First-principles data

r²SCAN+U run on Ca2CoReO6 [P21/c] finished: heat of formation = -2.4 eV per atom
r²SCAN+rVV10 run on Sn4Na3S8 [C2/m] finished: heat of formation = -0.8 eV per atom
HSE06 run on PdFe2MgO6 [R3] finished: heat of formation = -1.5 eV per atom
GGA-PBEsol run on Nb2LaGe2 [I4/mmm] finished: heat of formation = -0.6 eV per atom
r²SCAN run on potassium aluminum molybdate [P-3m1] finished: heat of formation = -2.4 eV per atom
r²SCAN+rVV10 run on strontium yttrium niobate [Fm-3m] finished: heat of formation = -3.4 eV per atom
r²SCAN+rVV10 run on CuS2 [Pnnm] finished: heat of formation = -0.2 eV per atom
r²SCAN run on Nb14ZnLi12O42 [P1] finished: heat of formation = -2.8 eV per atom
r²SCAN+rVV10 run on In3BiTe2 [P-3m1] finished: heat of formation = -0.3 eV per atom
r²SCAN+U+rVV10 run on FeIrBr6 [C2] finished: heat of formation = -0.5 eV per atom
r²SCAN run on elpasolite InNaK2F6 finished: heat of formation = -3.0 eV per atom
r²SCAN run on Pt4GdCa [F-43m] finished: heat of formation = -1.1 eV per atom